| compound | theory | remark | unrelaxed work of separation [J/m²] | spacing [Å] | work function of the contact [eV] | change of vacuum level on adding the sheet [eV] |
|---|---|---|---|---|---|---|
| single-layer GaS/Zr(0001) interface | r2SCAN+rVV10 | the sheet didn't stay whole | 5.836 | 1.832 | 4.348 | 0.702 |
| single-layer BiOI/NiTe2 interface | r2SCAN+rVV10 | - | 0.235 | 3.667 | 4.658 | -0.031 |
| single-layer ZrSe3/WSi2(110) interface | r2SCAN+rVV10 | the sheet didn't stay whole | 1.609 | 2.725 | 4.272 | 0.624 |
| monolayer ZrSe2 on NiAl(110) | r2SCAN+rVV10 | - | 0.689 | 2.46 | 4.889 | 0.053 |
| monolayer h-BN on Y(10-10) | r2SCAN+rVV10 | - | 0.802 | 2.65 | 3.451 | -0.913 |
| single-layer Bi2Se3/PtTe interface | r2SCAN+rVV10 | - | 0.303 | 3.297 | 4.777 | 0.179 |
| single-layer BiOCl/Ti(10-11) interface | r2SCAN+rVV10 | the sheet didn't stay whole | 4.485 | 1.769 | 4.313 | 1.039 |
| monolayer antimonene on Nb2CS2 | r2SCAN+rVV10 | - | 0.302 | 3.261 | 5.949 | -0.903 |
| single-layer BiOBr/NbSe2 interface | r2SCAN+rVV10 | - | 0.230 | 3.397 | 5.784 | -0.091 |
| single-layer PdS2/Ni(111) interface | r2SCAN+rVV10 | the sheet didn't stay whole | 2.239 | 1.886 | 4.990 | 0.292 |
| single-layer WSe2/Pb(110) interface | r2SCAN+rVV10 | - | 0.407 | 3.101 | 3.759 | 0.303 |
| monolayer Bi2Se3 on Ag(100) | r2SCAN+rVV10 | - | 0.822 | 2.456 | 4.331 | 0.225 |
| single-layer MoS2/W(100) interface | r2SCAN+rVV10 | the sheet didn't stay whole | 2.668 | 1.964 | 4.202 | 0.645 |
| single-layer WSi2N4/Sc(0001) interface | r2SCAN+rVV10 | - | 0.588 | 2.332 | 3.610 | -0.747 |
| single-layer TiS3/Ti(11-20) interface | r2SCAN+rVV10 | the sheet didn't stay whole | 6.414 | 1.558 | 3.263 | 1.566 |
| monolayer WSSe (Se side down) on Pd(111) | r2SCAN+rVV10 | - | 1.168 | 2.438 | 5.285 | -0.045 |
| monolayer PtSe2 on VSe2 | r2SCAN+rVV10 | - | 0.292 | 3.344 | 5.209 | -0.083 |
| single-layer α-In2Se3 (octahedral In down)/TiTe2 interface | r2SCAN+rVV10 | - | 0.254 | 3.51 | 4.996 | -1.025 |
| single-layer α-In2Se3 (tetrahedral In down)/TaSe2 interface | r2SCAN+rVV10 | - | 0.245 | 3.43 | 5.612 | 1.011 |
| monolayer h-BN on W(111) | r2SCAN+rVV10 | - | 0.453 | 3.086 | 4.308 | -1.086 |
| monolayer MoSSe (S side down) on Ru(11-20) | r2SCAN+rVV10 | - | 2.239 | 1.874 | 4.456 | -0.035 |
| single-layer MoSSe (Se side down)/Au(111) interface | r2SCAN+rVV10 | - | 0.620 | 2.985 | 5.340 | -0.036 |
| single-layer BiOCl/Cu(100) interface | r2SCAN+rVV10 | - | 0.458 | 2.516 | 4.594 | -0.284 |
| single-layer antimonene/Sc(0001) interface | r2SCAN+rVV10 | the sheet didn't stay whole | 3.231 | 2.265 | 3.501 | 0.792 |
| monolayer HfS2 on Ti3C2Cl2 | r2SCAN+rVV10 | - | 0.244 | 3.32 | 4.523 | 0.614 |
| monolayer GaS on TaSe2 | r2SCAN+rVV10 | - | 0.251 | 3.398 | 5.612 | -0.179 |
| single-layer h-BN/Hf(10-10) interface | r2SCAN+rVV10 | - | 1.244 | 2.406 | 3.985 | -0.810 |
| single-layer arsenene/Ag(111) interface | r2SCAN+rVV10 | - | 0.817 | 2.583 | 4.558 | -0.425 |
| monolayer GaTe on Sb(01-12) | r2SCAN+rVV10 | - | 0.280 | 3.591 | 4.295 | -0.062 |
| monolayer SnO on TiS2 | r2SCAN+rVV10 | - | 0.247 | 3.405 | 5.972 | -0.572 |
| single-layer WSSe (S side down)/RuO2(110) interface | r2SCAN+rVV10 | - | 0.401 | 2.372 | 5.458 | -0.750 |
| monolayer WSe2 on TiN(110) | r2SCAN+rVV10 | - | 1.064 | 2.537 | 3.081 | 0.841 |